r2SCAN+rVV10 predicts that a rearranged form of fluorinated β-Ga2O3(010), with terminal F and bridging F, after replacing 1.5 O per nm² by 2 F each (1.37 nm^2 surface supercell) has a number of broken back bonds in the cell of 0.0.
PBE0-D3(BJ) gives gaseous ScBr (remark: a ground state's spin is unsure) an energy of the triplet relative to the singlet of -11.7 kJ/mol.
r2SCAN meta-GGA predicts that Se diffusion along the Σ9 (221)[1-10] STGB in fcc Ag (remark: this method missed its lab check) has a migration barrier of the pair of substitutional Se and a vacancy on Ag sites (along [1-10]) of 0.23 eV, a migration barrier of the pair of substitutional Se and a vacancy on Ag sites (along [11-4]) of 0.55 eV, a migration barrier of the Se interstitial or interstitialcy (along [1-10]) of 0.42 eV and a migration barrier of the Se interstitial or interstitialcy (along [11-4]) of 0.66 eV.
HSE06-D3(BJ)//r2SCAN+rVV10 gives an inhibitor layer of pyridine (bound by pyridine → C5H4N* + H*) on amorphous MoO3 with an OH density of 4.1 nm⁻², as a model of native Mo oxide (simulation cell cross-section 1.46 nm²) (remark: r2SCAN+rVV10 missed its lab check on layers' densities and losses; its electronic state is in doubt; not fully relaxed; one more molecule would fit; one patch of a glass that a learned potential made; sensitive to the site; some protons have moved; this layer may not form) a saturation coverage (until sites run out or further molecules gain over 1.0 eV less than the first) of 2.0 molecules per nm².